Simulation summary

crystal & symmetry & case & functional & remark & result \\
\hline
clean Ir(111) & - & O atom (bonded to C and Ti, and to Ir of the surface; one of 3 alike) of intact adsorbed Ti(OMe)4, θ = 0.98 nm⁻² & r2SCAN ΔSCF on r2SCAN+rVV10 geometries & its lab check passed, but had no case like this & EB(O 1s) (EF = 0, calibrated to one experimental line) 530.88 eV \\
amorphous phase of In-Ga-Zn-O with 1:4:1 cation stoichiometry & - & O atom (bonded to 1 In and 2 Ga at 1.87 to 2.13 Å), defect-free quenched configuration #5 & HSE06 on r2SCAN geometries & such values missed their lab check; a learned potential made the glass & ¹⁷O quadrupolar coupling constant C_Q 6.03 MHz \\
aqueous-phase Si-O bond-breaking reaction between the HF2⁻ anion and Si(OH)3-OH & - & 2 additional explicit H₂O, etchant at 1 mol L⁻¹, associative reaction path & ωB97M-V/SMD//B3LYP-D4 & this method missed its lab check & Eel(reactant complex) − Eel(separated reactants) -52.1 kJ mol⁻¹; electronic energy change from the separated reactants to the first transition state (forming the Si-F bond) -16.4 kJ mol⁻¹; electronic energy of the intermediate adduct with respect to the isolated reactants -38.1 kJ mol⁻¹; ΔE(TS2, Si–O cleavage + H transfer) vs. separated reactants -30.6 kJ mol⁻¹; electronic energy of the product complex relative to the isolated reactants -68.4 kJ mol⁻¹ \\
IM2 along the aqueous-phase pathway for Si–N bond breaking by the H2F3⁻ anion in the Si(NH2)2(OH)-N(SiH3)2 cluster model of silicon nitride & - & 3 further explicit waters, etchant at 1 mol/L, associative path; at this point: adduct & B3LYP-D4/C-PCM & - & distance between the central Si and the leaving N 1.743 Å; length of the new Si-F bond 1.649 Å; new bond–leaving group bond angle 113 degrees \\
Si vacancy near the pseudomorphic Si/Si0.75Ge0.25(001) interface & - & 2.1-Å depth into Si0.75Ge0.25 relative to interface 1, bonded to 4 Si atoms & HISS & one site in one model; a nearby site is lower; a lower state of another sort isn't counted; the same calculation in HSE06 missed its lab check & U_eff (q = +1) 0.37 eV; U_eff (q = 0) 0.29 eV; U_eff (q = -1) 0.32 eV \\
bare (110) surface of rutile GeO2 & - & etch step *GeF + HF(g) → *GeF-F + H (on 1 O) (HF splitting its H-F bond; once the site has reacted with 1 HF), lateral cell size: 1.07 nm² & rev-vdW-DF2//r2SCAN+rVV10 & not checked against measurements; other bonds change too; sensitive to the slab's thickness & energy of the product state with respect to the non-interacting reactants 0.05 eV \\
Re & P63/mmc & free-standing 2.23 nm thick (0001) film, 10 atomic layers & PBEsol on rescaled r2SCAN geometries & not checked against measurements & excess energy with respect to bulk at 0 K 0.243 eV atom⁻¹; (E − E_bulk)/A at 0 K (A the nominal surface area) 2.97 J/m^2 \\
Nb_5 cluster on α-cristobalite SiO2(101) functionalized with F at 4.9 per nm² & - & - & r2SCAN+rVV10 & this method missed its lab check; reactions weren't searched for, so a lower one may exist & relative energy of the surface-bond-cleaving geometry versus the lowest-lying intact geometry -1.06 eV \\